First-principles data

We ran DFT (PBEsol) on Nb₃W₃Co₆Cu (Cm, no. 8) and found that its avg. NN distance at the Cu site (12 neighbors) is 2.593 Å.
When CuCo₂ (C2/m, no. 12) is calculated with DFT (PBEsol), the avg. NN distance at the Cu site (12 neighbors) is 2.488 Å.
We ran DFT (PBE) on PtCu₂ (C2/m, no. 12) and found that its avg. NN distance at the Cu site (12 neighbors) is 2.653 Å.